DFT results

Compound	Symmetry	Case	Functional	Remark	Result
amorphous In-Ga-Zn-O (In:Ga:Zn = 1:3:6)	-	O atom (bonded to 3 Zn; 3.62 Å from the defect) at interstitial H (charge -1; as a hydroxyl; nearest metals Ga at 2.3 Å, Zn at 2.4 Å, Zn at 2.7 Å, Zn at 2.8 Å and In at 3.0 Å)	r2SCAN	not checked against measurements; a learned potential made the glass; metals trap two of the electrons, and in HSE06 such forms are almost never as stable as charge +1; without the cell's charged background, about 0.2 eV higher per unit of positive charge; with the core hole its sign may differ	initial-state oxygen 1s core-electron binding energy minus its mean value in the film without defects -0.67 eV; O 1s binding energy shift in the initial-state approximation, relative to the same atom without the defect 0.19 eV
single Cl adatom on the Cu(111) surface	-	-	PBEsol	the same calculation in r2SCAN+rVV10 missed its lab check on barriers	adatom migration barrier for hopping in the most favorable direction 0.091 eV
amorphous Si3N4 with 4.3×10¹⁴ cm⁻² NH2 and 4.3×10¹⁴ cm⁻² NH	-	(1-ethyl-1,4-cyclohexadiene)(ethylbenzene)ruthenium adsorbed on a full inhibitor layer of acetic acid (bound by AcOH + NH2* → C2H3O2* + NH3; 4.3 per nm²), supercell area of 1.16 nm²	r²SCAN+rVV10	crowded by its periodic images; one patch of a glass that a learned potential made; the slab has a lower form	smallest adsorbate–inhibitor H–H separation 2.13 Å; vertical distance of the precursor's Ru above the undisturbed layer's highest heavy atom 1.7 Å; Bader net charge of the adsorbate 0.02 e
the gas-phase reaction [Ga(iPr)3]2 → 2 Ga(iPr)3	-	-	ωB97M(2)//PBE0-D3(BJ)	the dimer is a loose pair	reaction enthalpy for dissociation at 298 K 30.1 kJ/mol
bare Mo(110)	-	O atom (in C10H14CuO4; bonded to C, and to 2 Mo of the surface; O-C 1.45 Å, O-surface Mo 2.10 to 2.18 Å) of the adsorbed product of the step Cu(acac)2 → Cu(acac)* + acac*, coverage 0.89 per nm²	RPBE ΔSCF on r²SCAN+rVV10 geometries	its lab check passed, but had no case like this; the product may have lower forms	O 1s core-level binding energy (CLBE, Fermi-level reference, aligned to one measured peak) 531.11 eV
clean (110) surface of tungsten	-	diethyl sulfide adsorbed, supercell area of 1.13 nm²	optB88-vdW//r²SCAN+rVV10	not checked against measurements	molecular adsorption energy (negative if bound) -2.11 eV
(2×1)-reconstructed silicon (100) surface with one hydrogen atom bonded to each dimer atom	-	one impact of a neutral 25 eV Ar atom, incident along the normal, on a line that passes 1.92 Å from Si 1.2 Å below the top and 0.14 Å from Si 2.5 Å below the top, slab at 0 K, depths below the host's highest atom, negative above it	r²SCAN molecular dynamics	one trajectory, not a mean	E_kin,proj(t = 1.2 fs) 25.02 eV; E_kin,proj(t = 7.1 fs) 24.97 eV; E_kin,proj(t = 13 fs) 24.82 eV; E_kin,proj(t = 19 fs) 24.19 eV; E_kin,proj(t = 25.1 fs) 21.94 eV; E_kin,proj(t = 31.7 fs) 16.28 eV
wurtzite Al0.75Sc0.25N alloyed with Mg and Hf at 4.17% and 4.17% of the cation sites, respectively	-	σ = 0, single SQS configuration, Al32Sc12Hf2Mg2N48	HSE06	-	piezoelectrically stiffened longitudinal sound velocity along the c axis 8.58 km/s
clean TiN(100)	-	reaction ethanedithiol → C2H5S2* + H* (by S-H scission, with the H going to the surface's N; ethanedithiol = 1,2-ethanedithiol), supercell area of 1.16 nm²	r²SCAN+rVV10	-	H–N separation at the saddle point for the bond that forms 1.51 Å; dTS(S–H) of the bond cleaved in the reaction 1.53 Å; lower limit of the transition-state imaginary frequency 700 cm⁻¹
bcc Nb Σ3 (111)[1-10] symmetric tilt grain boundary containing Co solute	-	solute coverage of one atom per 0.76 nm²	PBEsol	only its sign in r2SCAN was checked against measurements; a lower structure of the clean boundary exists	change in Griffith work of interfacial separation per solute atom (Rice-Wang, negative if embrittling), solute at the energetically preferred site on either fracture surface 0.64 eV
fluorinated wurtzite ZnO(10-10), with 11.9 F per nm²	-	reaction Zn(NMe3)2* + 2 F* → Zn vacancy + ZnF2(NMe3)2(g) at a top Zn atom (originally bonded to 4 F and 1 O), 1.34 nm² cell	ωB97M-V//r²SCAN+rVV10	not checked against measurements; a state may be metastable; the surface is metastable, as it has a lower form	desorption energy (E_des) of the etch product 3.14 eV
ZrCo2Si2	I4/mmm	r2SCAN structure	HSE06	-	resistivity–mean free path product for transport along a, constant-λ approximation 18.2 ×10⁻¹⁶ Ω m²; resistivity–mean free path product for transport along c, constant-λ approximation 9.30 ×10⁻¹⁶ Ω m²; resistivity-mean free path product ρλ in the constant-λ approximation (from the orientationally averaged conductivity) 13.8 ×10⁻¹⁶ Ω m²
surface reaction BOH_ads → OH_ads + B_ads on single-crystal Ru(0001)	-	-	rev-vdW-DF2	not checked against measurements	surface reaction energy ΔE, each adsorbate in its own cell 1.02 eV
(-111)-oriented monoclinic ZrO2 after surface hydroxylation (4.5 × 10¹⁴ OH/cm² in bridging sites)	-	surface Zr atom (bonded to 6 O, and to S of the adsorbate; 1.8 Å below the adsorbate-free surface's top heavy atom; one of 2 alike) beside reacted H2S (split into SH (on Zr) and H (on O)), coverage = 0.75/nm2	HSE06 ΔSCF on r²SCAN+rVV10 geometries	its lab check passed, but had no case like this; other products may be lower; less sure for a transition metal in a compound	Zr 3d5/2 core-level shift with respect to the substrate line -0.02 eV
180° wall between polar domains on the (10-10) plane of wurtzite BeO	-	IDB* (zigzag) inversion domain wall, biaxial strain +4% normal to the polar axis	PBEsol	not checked against measurements	domain wall energy density 185 mJ/m²; DW migration barrier (whole wall, one step) 390.9 mJ/m²; polarization change across the domain wall 225.5 μC cm⁻²
monoclinic HfO2	P21/c	vanadium (V, which isn't a vacancy) on Hf's site	r2SCAN	-	unpaired electron count at charge +1 0.0; unpaired electron count at charge 0 1; unpaired electron count at charge -1 2; unpaired electron count at charge -2 3; μ_V in the PAW sphere at defect charge state q = 0 1.03 Bohr magnetons; μ_V in the PAW sphere at defect charge state q = -1 1.84 Bohr magnetons
SiH2CH2CHCH2(ads) → SiHCH2CHCH2(ads) + H(ads) on Si-terminated PtSi(011) (axes b < a < c)	-	-	rev-vdW-DF2	-	stretched Si-H bond length in the TS geometry (bond breaking) 1.99 Å; ν_imag of the transition state (magnitude, slab frozen) 79 cm⁻¹; total net Bader charge of the adsorbed species in the TS geometry -1.05 e; ZPE difference between transition state and initial state -0.07 eV
ordered Hf0.5Zr0.5O2	P2_1	B substitutional on Zr, atomically ordered alloy	r²SCAN with HSE06 band edges + a polaron self-interaction correction	the host's gap may be too narrow; the carriers probably lie mostly on the host's atoms; this method missed its lab check	charge-state transition level (3+/0) referenced to the VBM 0.90 eV; charge-state transition level (3+/0) under the CBM 4.81 eV; acceptor ionization energy (0/−) 1.12 eV; charge-state transition level (0/−) under the CBM 4.59 eV
amorphous TiO2 with 4.1 OH per nm²	-	reaction [C4H10O3P]H* + HfCl4 → [C4H10O3P]HfCl3* + HCl at a full inhibitor layer of butylphosphonic acid (bound by BuPO3H2 + OH* → PC4H10O3* + H2O; 3.4 per nm²), 1.46 nm² cell, gas at 10 Pa	transition-state theory on optB88-vdW//r²SCAN+rVV10	not checked against measurements; an unconfirmed saddle; one patch of a glass that a learned potential made; with estimated vibrations	common logarithm of the net per-site reaction rate in s⁻¹ at 150 °C, competition from other reactions ignored 2.8; common logarithm of the net per-site reaction rate in s⁻¹ at 250 °C, competition from other reactions ignored 4.0; common logarithm of the net per-site reaction rate in s⁻¹ at 350 °C, competition from other reactions ignored 4.1
HiPr-amd adsorbed on Co/Si-terminated CoSi2(110)	-	HiPr-amd: N,N'-diisopropylacetamidine	rev-vdW-DF2	-	ΔE_ZPE,ads 0.03 eV; net QTAIM charge on the adsorbate -1.23 e; work function shift on adsorption at 1 adsorbate per 1.62 nm² -0.96 eV; highest harmonic vibrational frequency of the adsorbate 3282 cm⁻¹
bimolecular gas-phase exchange NbCl5 + Zn(C2H5)2 → Nb(C2H5)Cl4 + Zn(C2H5)Cl	-	-	ωB97X-D3(BJ)	-	length of the reacting Nb–Cl bond in the first reactant 2.30 Å; MBO of the reacting Nb–Cl bond in reactant 1 1.13; Hirshfeld atomic charge on niobium in reactant 1 0.74 e; r(Zn-C) for the reacting bond of reactant 2 1.96 Å; Mayer's bond order for the reacting zinc-carbon bond in the second-listed reactant 0.97; Hirshfeld charge on Zn in the second reactant 0.48 e
reconstructed hydroxylated (0001) surface of hexagonal La2O3, carrying OH groups, following adsorption of 1.7 HF per nm²	-	cell area 1.20 nm²	RPBE//r²SCAN+rVV10	a rebuilt layer, which a real surface needn't reach	vacuum level shift relative to the unmodified surface, referenced to the electrostatic potential deep in the slab 0.29 eV
AlSb	F-43m	slip by 1/2[1-10] on (111), shuffle set, p = 2×10²⁰ cm⁻³	r2SCAN	not checked against measurements	unstable stacking-fault energy, relaxed only along the normal 1001 mJ/m²; fractional slip displacement at the energy maximum, relaxed only along the plane normal 0.5; peak restoring shear stress from the GSFE curve, normal-only relaxation 7.88 GPa
zircon-type HfSiO4	-	P substitutional on Si, total magnetization (μB): 0 for q = +1, 1 for q = 0	DD-r²SCAN	one charge is never the lowest (negative U)	charge-state transition level (+/0) referenced to the VBM 7.52 eV; donor ionization energy (+/0) 1.07 eV